According to r²SCAN, the (001) surface plane of Zr₃B₄ (space group Immm) has a work function of 3.73 eV.

According to HSE06, on the structure from r2SCAN+U, of the electrons alone, at long wavelengths, CaLaCrMoO₆ (space group Pc) has a birefringence Δn of 0.072 and a refractive index of 2.311.

According to r²SCAN, the (100) surface plane of theta-Al₂O₃ has an ionization potential (IP) of 7.11 eV.

At the RPBE level, the (0001) surface plane of Cu₅Si (space group P6̄2m) shows a RPBE adsorption energy of N of 1.15 eV.